Hf2TiC3 [P-3m1]; r²SCAN; phonon-limited resistivity at 300 K along the best direction in r2SCAN: 13.55 μΩ cm; ratio of the highest to the lowest resistivity by direction in r2SCAN: 1.07; phonon-limited resistivity at 77 K by Ziman's formula in r2SCAN: 0.88 μΩ cm; rise of the phonon-limited resistivity with temperature at 300 K: 0.511 % per K; Drude lifetime of the electrons at 300 K in r2SCAN: 24.8 fs; plasma energy in r2SCAN: 3.73 eV
Al6 Cu3 Y2 Zn8 [No. 166]; r²SCAN; phonon-limited resistivity at 300 K along the best direction in r2SCAN: 15.41 μΩ cm; ratio of the highest to the lowest resistivity by direction in r2SCAN: 1.15; phonon-limited resistivity at 77 K by Ziman's formula in r2SCAN: 2.57 μΩ cm; rise of the phonon-limited resistivity with temperature at 300 K in r2SCAN: 0.368 % per K; Drude lifetime of the electrons at 300 K in r2SCAN: 16.6 fs; plasma energy in r2SCAN: 4.18 eV
Bi1 Cs1 Te4 Y4 [No. 166]; r²SCAN; phonon-limited resistivity at 300 K along the best direction in r2SCAN: 43.25 μΩ cm; ratio of the highest to the lowest resistivity by direction in r2SCAN: 20.72; phonon-limited resistivity at 77 K by Ziman's formula in r2SCAN: 12.68 μΩ cm; rise of the phonon-limited resistivity with temperature at 300 K in r2SCAN: 0.346 % per K; Drude lifetime of the electrons at 300 K in r2SCAN: 9.0 fs; plasma energy in r2SCAN: 2.94 eV
alpha-Zr5Si4; r²SCAN; phonon-limited resistivity at 300 K along the best direction in r2SCAN: 67.38 μΩ cm